{"compound": "Mn₃Al", "space_group": "I4/mmm", "method": "DFT-r2SCAN", "shear modulus μ [GPa]": 71, "elastic modulus (E) [GPa]": 173}
{"compound": "LiTa₁₂O₁₂", "space_group": "P4/mmm", "method": "DFT-r2SCAN", "shear modulus μ [GPa]": 171, "elastic modulus (E) [GPa]": 426}
{"compound": "Nb₂VO₃", "space_group": "P4/mmm", "method": "DFT-r2SCAN", "shear modulus μ [GPa]": 142, "elastic modulus (E) [GPa]": 354}
{"compound": "Rh₂Pd₂CdZn₃", "space_group": "P4/mmm", "method": "DFT-r2SCAN", "shear modulus μ [GPa]": 55, "elastic modulus (E) [GPa]": 149}
{"compound": "KSr2Ti2OsO9", "space_group": "P21/m", "method": "r2SCAN+U", "shear modulus μ [GPa]": 114, "elastic modulus (E) [GPa]": 284}
{"compound": "AlNbN₂", "space_group": "P6₃/mmc", "method": "DFT-r2SCAN", "shear modulus μ [GPa]": 239, "elastic modulus (E) [GPa]": 570}
{"compound": "Sr₇Ga₂₀O₃₄Cl₆", "space_group": "R-3", "method": "DFT-r2SCAN", "shear modulus μ [GPa]": 45, "elastic modulus (E) [GPa]": 115}
{"compound": "Cs₂Mg₂Be₃F₁₂", "space_group": "P2₁3", "method": "DFT-r2SCAN", "shear modulus μ [GPa]": 35, "elastic modulus (E) [GPa]": 86}
{"compound": "YScAl₂O₃N₂", "space_group": "Cmcm", "method": "DFT-r2SCAN", "shear modulus μ [GPa]": 120, "elastic modulus (E) [GPa]": 303}
{"compound": "InGaGe₂Te", "space_group": "R3m", "method": "r2SCAN+rVV10", "shear modulus μ [GPa]": 19, "elastic modulus (E) [GPa]": 48}
{"compound": "HfW4C5", "space_group": "R-3m", "method": "DFT-r2SCAN", "shear modulus μ [GPa]": 244, "elastic modulus (E) [GPa]": 600}
{"compound": "cadmium tin diarsenide", "space_group": "R-3m", "method": "r2SCAN+rVV10", "shear modulus μ [GPa]": 32, "elastic modulus (E) [GPa]": 84, "measured": "CdSnAs2 (I-42d): Young's modulus = 75 GPa"}
{"compound": "HfNb₅C₄", "space_group": "C2/m", "method": "DFT-r2SCAN", "shear modulus μ [GPa]": 116, "elastic modulus (E) [GPa]": 298}
{"compound": "FeCuAlGe", "space_group": "F-43m", "method": "DFT-PBEsol", "shear modulus μ [GPa]": 29, "elastic modulus (E) [GPa]": 83}
{"compound": "Fe₂RhPdAl₄", "space_group": "R-3m", "method": "r2SCAN+rVV10", "shear modulus μ [GPa]": 107, "elastic modulus (E) [GPa]": 256}
{"compound": "VSi₄C₅", "space_group": "I-4", "method": "DFT-PBEsol", "shear modulus μ [GPa]": 118, "elastic modulus (E) [GPa]": 297}